rhombohedral Ge₄SSeTe₂ (space group R3m), 4.5 GPa by DFT (LDA) => computed lowest direct band-gap energy E_dir 0.375 eV
perovskite BiInO₃ (space group Pna2₁), (010)-plane biaxial strain: +0.5% by r²SCAN0 => computed lowest direct band-gap energy E_dir 5.404 eV
monoclinic H₂O₄S (space group C2/c) by DFT (LDA) => computed lowest direct band-gap energy E_dir 6.696 eV
trigonal Ba₃NbO₉SrTa (space group P3m1) by DFT (r2SCAN) => computed lowest direct band-gap energy E_dir 3.716 eV
trigonal CaO₈S₂Sr (space group P3̄m1) by RS-DDH => computed lowest direct band-gap energy E_dir 9.425 eV
monoclinic In₂Lu₂SSe₅ (space group Cm) by optB88-vdW => computed lowest direct band-gap energy E_dir 0.369 eV
rhombohedral sodium bismuth tantalum oxide NaBi₂TaO₆ (space group R3), (101̄0)-plane biaxial strain: -3% by hybrid DFT (HSE06) => computed lowest direct band-gap energy E_dir 4.199 eV
tetragonal CdLi₂Se₄Si (space group I4̄), -0.8% [100] uniaxial strain by hybrid DFT (HSE06) => computed lowest direct band-gap energy E_dir 3.483 eV, energy difference ΔE with respect to the unstrained lattice 0.149 meV/atom, uniaxial stress (+ tensile, − compressive) -0.243 GPa